DFT results

Within r²SCAN, the In–Be complex (In_Ga–Be_Ga) in β-Ga2O3 (space group C2/m) (charge state -1, at two Ga sites coordinated by 4 O at 1.84–1.87 Å and 6 O at 1.94–2.07 Å, respectively) is found to have a net atomic charge from Bader analysis for one Ga atom 4.2 Å from the center of the defect of 2.00 e.

Within r²SCAN, Ga diffusing interstitially in IrSi (space group Pnma) (lattice parameters b < a < c) is found to have a QTAIM (Bader) net atomic charge of Ga at the saddle point of 0.51 e, a local magnetic moment on Ga in the transition state of 0 μB, a relaxation volume at the saddle point of 17.7 Å3, a shortest Ga–Si separation in the transition-state geometry of 2.32 Å and a shortest Ga–Ir separation in the transition-state geometry of 2.47 Å.

Within r²SCAN, the Hf–Ga complex (Hf_Al–Ga_Al) in alpha-Al2O3 (space group R-3c) (charge +1, atom: Ga with 6 O at 1.88 to 2.11 Å, part of the defect) is found to have a net Bader charge on Ga in the ground state of 1.97 e.